Calculated properties

Compound & Case & Functional & Remark & Result \\
\hline
bare (100) face of copper & bis(ethylcyclopentadienyl)ruthenium adsorbed on a full inhibitor layer of aniline (bound by aniline → C6H6N* + ½ H2; 3.9 per nm²), slab cell with a surface area of 1.01 nm² & transition-state theory on rev-vdW-DF2//r2SCAN+rVV10 & not checked against measurements; crowded by its periodic images; with estimated vibrations & Arrhenius activation energy of molecular desorption at 250 °C 0.66 eV; log10(k_des/s⁻¹) for molecular desorption at 150 °C 10.4; log10(k_des/s⁻¹) for molecular desorption at 250 °C 11.9; log10(k_des/s⁻¹) for molecular desorption at 350 °C 12.9 \\
non-crystalline HfO2 with 6.7 surface OH groups per square nanometer & H2O adsorbed on a full inhibitor layer of HCOOH (bound by HCOOH + OH* → CHO2* + H2O; 6.7 per nm²), slab cell with a surface area of 1.19 nm² & transition-state theory on HSE06-D3(BJ)//r2SCAN+rVV10 & r2SCAN+rVV10 missed its lab check on layers' densities and losses; one patch of a glass that a learned potential made & Arrhenius activation energy of molecular desorption at 250 °C 0.52 eV; log10(k_des/s⁻¹) for molecular desorption at 150 °C 10.3; log10(k_des/s⁻¹) for molecular desorption at 250 °C 11.5; log10(k_des/s⁻¹) for molecular desorption at 350 °C 12.3; log10(k_des/s⁻¹) for molecular desorption at 450 °C 12.9 \\
(2×1)-O/W(110) with 1/2 ML of O at 3-fold sites & MoO2Cl2 adsorbed on a full inhibitor layer of (dimethylamino)trimethylsilane (bound by SiMe3(NMe2) → SiC3H9* + C2H6N*; 1.2 per nm²), slab cell with a surface area of 1.70 nm² & transition-state theory on r2SCAN+rVV10 & not checked against measurements; with estimated vibrations & Arrhenius activation energy of molecular desorption at 400 °C 2.22 eV; log10(ν_des / s⁻¹) for desorption of the intact molecule at 400 °C 18.3; log10(k_des/s⁻¹) for molecular desorption at 250 °C -3.2; log10(k_des/s⁻¹) for molecular desorption at 400 °C 1.6; log10(k_des/s⁻¹) for molecular desorption at 550 °C 4.6 \\
bare (110) face of molybdenum & MoF6 adsorbed on a full inhibitor layer of bis(dimethylamino)dimethylsilane (bound by SiMe2(NMe2)2 → SiC6H17N2* + ½ H2; 2.0 per nm²), less one molecule per cell,, slab cell with a surface area of 1.54 nm² & transition-state theory on optB88-vdW//r2SCAN+rVV10 & not checked against measurements; with estimated vibrations & Arrhenius activation energy of molecular desorption at 400 °C 4.42 eV; log10(k_des/s⁻¹) for molecular desorption at 250 °C -26.4; log10(k_des/s⁻¹) for molecular desorption at 400 °C -16.9; log10(k_des/s⁻¹) for molecular desorption at 550 °C -10.9 \\